Computed values

[r2SCAN] Ca2Pt6BP in Pmmn: nearest neighbours (Pt–B) = 2.09 Å, nearest neighbours (Pt–P) = 2.31 Å, nearest neighbours (Ca–Pt) = 2.97 Å
[r2SCAN] DyRuSi in Pnma: nearest neighbours (Ru–Si) = 2.43 Å, nearest neighbours (Dy–Ru) = 2.92 Å
[r²SCAN+rVV10] SrYAuTe3 in P2_1/m: nearest neighbours (Au–Te) = 2.78 Å, nearest neighbours (Y–Te) = 3.02 Å, nearest neighbours (Sr–Te) = 3.32 Å
[r2SCAN] Zr3TiO in Pm-3m: nearest neighbours (Zr–O) = 2.24 Å, nearest neighbours (Zr–Ti) = 3.17 Å
[r2SCAN] Ra2Mn3Sb2O2 in I4/mmm: nearest neighbours (Mn–O) = 2.20 Å, nearest neighbours (Mn–Sb) = 2.74 Å, nearest neighbours (Ra–O) = 2.84 Å
[r²SCAN+U] La3LuCu2O8 in P4mm: nearest neighbours (Cu–O) = 1.97 Å, nearest neighbours (Lu–O) = 2.24 Å, nearest neighbours (La–O) = 2.36 Å
[r2SCAN] Bi3ScO6 in P21/c: nearest neighbours (Sc–O) = 2.14 Å, nearest neighbours (Bi–O) = 2.16 Å
[r2SCAN] CuAlSeS in I2_12_12_1: nearest neighbours (Al–S) = 2.28 Å, nearest neighbours (Cu–S) = 2.30 Å, nearest neighbours (Al–Se) = 2.38 Å
[r2SCAN] CoRhIr2 in C2/m: nearest neighbours (Co–Ir) = 2.64 Å, nearest neighbours (Rh–Ir) = 2.66 Å
[r2SCAN] CuCo4S8 in F-43m: nearest neighbours (Co–S) = 2.22 Å, nearest neighbours (Cu–S) = 2.22 Å
[r2SCAN] Y2Pt3AuSn4 in P-4m2: nearest neighbours (Pt–Sn) = 2.56 Å, nearest neighbours (Au–Sn) = 2.69 Å, nearest neighbours (Y–Sn) = 3.36 Å
[r2SCAN] Ba3CaPa2N6 in C2/m: nearest neighbours (Pa–N) = 2.16 Å, nearest neighbours (Ca–N) = 2.59 Å, nearest neighbours (Ba–N) = 2.75 Å
[r2SCAN] Mg8PtZn2 in C2/m: nearest neighbours (Mg–Pt) = 2.67 Å, nearest neighbours (Mg–Zn) = 2.76 Å
[r2SCAN] NbPd2Au6 in C2/m: nearest neighbours (Nb–Pd) = 2.80 Å, nearest neighbours (Pd–Au) = 2.81 Å, nearest neighbours (Nb–Au) = 2.82 Å, nearest neighbours (Au–Au) = 2.83 Å
[r2SCAN] La12ZrCo7 in R-3: nearest neighbours (Zr–Co) = 2.56 Å, nearest neighbours (La–Co) = 2.65 Å
[r2SCAN] ordered La3Mg1.5Zn0.5 in P2_1/m: nearest neighbours (La–Zn) = 3.20 Å, nearest neighbours (La–Mg) = 3.31 Å, nearest neighbours (La–La) = 3.36 Å